Simulation summary

According to r2SCAN, Rb₃PbIn₃O₈ (R-3m, #166) has a nearest neighbours (In–O) of 2.21 Å, a nearest neighbours (Pb–O) of 2.21 Å and a nearest neighbours (Rb–O) of 2.87 Å.
According to r2SCAN, Y₂RhSi₃ (Fmmm, #69) has a nearest neighbours (Rh–Si) of 2.33 Å and a nearest neighbours (Y–Si) of 3.09 Å.
At the r2SCAN level, SrIrIn₂ (Cmcm, #63) shows a nearest neighbours (Ir–In) of 2.78 Å and a nearest neighbours (Sr–Ir) of 3.08 Å.
According to r2SCAN, Pt₉Si₂Sb (P4/mmm, #123) has a nearest neighbours (Pt–Pt) of 2.72 Å, a nearest neighbours (Pt–Si) of 2.72 Å and a nearest neighbours (Pt–Sb) of 2.80 Å.
At the r2SCAN+rVV10 level, C₁₁H₁₁Cl₄N₃OPd (P-1, #2) shows a nearest neighbours (N–H) of 1.02 Å, a nearest neighbours (C–H) of 1.08 Å, a nearest neighbours (C–O) of 1.22 Å, a nearest neighbours (C–N) of 1.34 Å, a nearest neighbours (C–C) of 1.37 Å and a nearest neighbours (H–Cl) of 2.15 Å.
According to r2SCAN, PuNi₅ (P6/mmm, #191) has a nearest neighbours (Ni–Ni) of 2.41 Å and a nearest neighbours (Pu–Ni) of 2.80 Å.
At the r2SCAN level, Ni₄AuGa (C2/m, #12) shows a nearest neighbours (Ni–Ni) of 2.48 Å, a nearest neighbours (Ni–Ga) of 2.51 Å and a nearest neighbours (Ni–Au) of 2.58 Å.
At the r2SCAN level, Sc₃ZnN (R-3c, #167) shows a nearest neighbours (Sc–N) of 2.21 Å and a nearest neighbours (Sc–Zn) of 2.80 Å.
At the r2SCAN level, Ca₂Sn (P6₃/mmc, #194) shows a nearest neighbours (Ca–Sn) of 3.10 Å.
At the r2SCAN level, Ag₆AlSn (P4/mmm, #123) shows a nearest neighbours (Ag–Ag) of 2.86 Å, a nearest neighbours (Ag–Al) of 2.86 Å and a nearest neighbours (Ag–Sn) of 2.92 Å.
At the r2SCAN level, CaHf₄Pd₅ (P4/mmm, #123) shows a nearest neighbours (Hf–Pd) of 2.74 Å and a nearest neighbours (Ca–Pd) of 3.22 Å.
According to r2SCAN, Ti₃NiRh₂Ga₃ (P-62m, #189) has a nearest neighbours (Ni–Ga) of 2.43 Å, a nearest neighbours (Rh–Ga) of 2.60 Å and a nearest neighbours (Ti–Rh) of 2.66 Å.